First-principles data

IrPtCu$_{2}$Al$_{8}$ [No. 89] by PW91 => theoretical band gap 0.00 eV
Ge$_{3}$C(11$\bar{2}$0) surface [No. 160], 5.5 Å thick film by PBE => work function 4.60 eV
MoSiC$_{2}$ [No. 156], substitutional niobium impurity at the molybdenum site, with 11.1% niobium by r2SCAN => lattice constant a 3.121 Å, lattice constant c 5.541 Å, mean distance from the doped site to its 4 nearest neighbours 2.108 Å, change in volume per atom 0.600 %
ordered TiGe$_{0.5}$Si$_{1.5}$ [No. 5] by PBEsol => lattice constant a 4.822 Å, lattice constant b 8.279 Å, lattice constant c 4.916 Å, density 4.903 g/cm³, mean distance to the nearest neighbour 2.548 Å, β of the conventional cell 119.3 °